Simulation summary

Crystal  Symmetry  Case  Functional  Remark  Result
ZrCu5  F-43m  r2SCAN structure  LAK  -  resistivity–mean free path product, constant-λ approximation 11.3 ×10⁻¹⁶ Ω m²
Be12W  I4/mmm  r²SCAN geometry  r²SCAN+SOC  -  a-axis ρ₀λ figure of merit in the constant-mean-free-path approximation 30.8 ×10⁻¹⁶ Ω m²; resistivity–mean free path product for transport along c, constant-λ approximation 17.6 ×10⁻¹⁶ Ω m²; resistivity × mean free path (constant MFP, based on direction-averaged conductivity) 24.7 ×10⁻¹⁶ Ω m²
NiLaSi  I4_1md  r²SCAN geometry  PBEsol  -  a-axis ρ₀λ figure of merit in the constant-mean-free-path approximation 17.8 ×10⁻¹⁶ Ω m²; resistivity–mean free path product for transport along c, constant-λ approximation 33.8 ×10⁻¹⁶ Ω m²; resistivity × mean free path (constant MFP, based on direction-averaged conductivity) 21.1 ×10⁻¹⁶ Ω m²
Ni2B  I4/mcm  -  LAK  not checked against measurements  a-axis ρ₀λ figure of merit in the constant-mean-free-path approximation 9.28 ×10⁻¹⁶ Ω m²; resistivity–mean free path product for transport along c, constant-λ approximation 5.84 ×10⁻¹⁶ Ω m²; ρλ averaged over directions at constant λ 7.76 ×10⁻¹⁶ Ω m²
Ni2YGe2  I4/mmm  r²SCAN geometry  HSE06  -  a-axis ρ₀λ figure of merit in the constant-mean-free-path approximation 12.6 ×10⁻¹⁶ Ω m²; resistivity–mean free path product for transport along c, constant-λ approximation 8.71 ×10⁻¹⁶ Ω m²; resistivity × mean free path (constant MFP, based on direction-averaged conductivity) 11.0 ×10⁻¹⁶ Ω m²
SrNi2Ge  P63/mmc  r2SCAN structure  PBEsol  -  a-axis ρ₀λ figure of merit in the constant-mean-free-path approximation 7.42 ×10⁻¹⁶ Ω m²; resistivity–mean free path product for transport along c, constant-λ approximation 76.6 ×10⁻¹⁶ Ω m²; resistivity × mean free path (constant MFP, based on direction-averaged conductivity) 10.6 ×10⁻¹⁶ Ω m²
AgLi2Ge  R-3m  r²SCAN geometry  r²SCAN  -  a-axis ρ₀λ figure of merit in the constant-mean-free-path approximation 17.1 ×10⁻¹⁶ Ω m²; resistivity–mean free path product for transport along c, constant-λ approximation 72.1 ×10⁻¹⁶ Ω m²; resistivity × mean free path (constant MFP, based on direction-averaged conductivity) 22.9 ×10⁻¹⁶ Ω m²
RhTi2  I4/mmm  r²SCAN geometry  LAK  -  a-axis ρ₀λ figure of merit in the constant-mean-free-path approximation 13.1 ×10⁻¹⁶ Ω m²; resistivity–mean free path product for transport along c, constant-λ approximation 23.1 ×10⁻¹⁶ Ω m²; resistivity × mean free path (constant MFP, based on direction-averaged conductivity) 15.3 ×10⁻¹⁶ Ω m²
Bi2Ir  P2_1/c  r2SCAN-relaxed structure, b < a < c  r²SCAN+SOC  without dispersion, so weakly bound layers or chains may lie too far apart; its Fermi surface is small, so slight doping could change this greatly  resistivity × mean free path (constant MFP, based on direction-averaged conductivity) 896 ×10⁻¹⁶ Ω m²
RhLuGe  Pnma  r2SCAN-relaxed structure, b < a < c  PBEsol  -  a-axis ρ₀λ figure of merit in the constant-mean-free-path approximation 30.5 ×10⁻¹⁶ Ω m²; ρ₀λ product along b (constant mean free path approximation) 17.5 ×10⁻¹⁶ Ω m²; resistivity–mean free path product for transport along c, constant-λ approximation 26.8 ×10⁻¹⁶ Ω m²; resistivity × mean free path (constant MFP, based on direction-averaged conductivity) 23.6 ×10⁻¹⁶ Ω m²
Mo3CoB3  Cmcm  r2SCAN structure, axes a < b < c  LAK  -  a-axis ρ₀λ figure of merit in the constant-mean-free-path approximation 14.1 ×10⁻¹⁶ Ω m²; ρ₀λ product along b (constant mean free path approximation) 21.9 ×10⁻¹⁶ Ω m²; resistivity–mean free path product for transport along c, constant-λ approximation 13.1 ×10⁻¹⁶ Ω m²; resistivity × mean free path (constant MFP, based on direction-averaged conductivity) 15.5 ×10⁻¹⁶ Ω m²
orthorhombic CuTe  -  relaxed using the r2SCAN functional, a the shortest axis and c the longest  PBEsol  without dispersion, so weakly bound layers or chains may lie too far apart; the lattice has imaginary phonons at 295 K in one or more functionals  a-axis ρ₀λ figure of merit in the constant-mean-free-path approximation 9.21 ×10⁻¹⁶ Ω m²; ρ₀λ product along b (constant mean free path approximation) 13.3 ×10⁻¹⁶ Ω m²; resistivity–mean free path product for transport along c, constant-λ approximation 546 ×10⁻¹⁶ Ω m²; resistivity × mean free path (constant MFP, based on direction-averaged conductivity) 16.1 ×10⁻¹⁶ Ω m²
L12 AuCu3  -  r²SCAN geometry  LAK  -  resistivity–mean free path product, constant-λ approximation 8.94 ×10⁻¹⁶ Ω m²
In2Rh3S2 shandite  -  r²SCAN geometry  HSE06  -  a-axis ρ₀λ figure of merit in the constant-mean-free-path approximation 20.7 ×10⁻¹⁶ Ω m²; resistivity–mean free path product for transport along c, constant-λ approximation 21.6 ×10⁻¹⁶ Ω m²; resistivity × mean free path (constant MFP, based on direction-averaged conductivity) 21.0 ×10⁻¹⁶ Ω m²
V3Ta2Si  P6_3/mmc  r²SCAN geometry  r²SCAN  -  a-axis ρ₀λ figure of merit in the constant-mean-free-path approximation 14.8 ×10⁻¹⁶ Ω m²; resistivity–mean free path product for transport along c, constant-λ approximation 9.14 ×10⁻¹⁶ Ω m²; resistivity × mean free path (constant MFP, based on direction-averaged conductivity) 12.3 ×10⁻¹⁶ Ω m²
Ru5Si3  Pbam  geometry optimized at the r²SCAN level, axis convention c < a < b  r²SCAN+SOC  -  a-axis ρ₀λ figure of merit in the constant-mean-free-path approximation 24.6 ×10⁻¹⁶ Ω m²; ρ₀λ product along b (constant mean free path approximation) 26.8 ×10⁻¹⁶ Ω m²; resistivity–mean free path product for transport along c, constant-λ approximation 10.0 ×10⁻¹⁶ Ω m²; resistivity × mean free path (constant MFP, based on direction-averaged conductivity) 16.9 ×10⁻¹⁶ Ω m²